InGa<sub>6</sub>As<sub>7</sub> (space group R3m), -0.8% biaxial strain in the (0001) plane | DFT-HSE06 | calculated band gap 0.99 eV
Ag<sub>2</sub>CoGeSe<sub>4</sub> (space group Pmn2<sub>1</sub>), spins parallel | DFT-PBEsol | calculated band gap 0.00 eV
CuIn4AlTe8 (space group P-42m) | DFT-HSE06 | calculated band gap 1.03 eV
VMo<sub>3</sub> (space group Fm-3m), at 7.5 GPa | HISS | calculated band gap 0.00 eV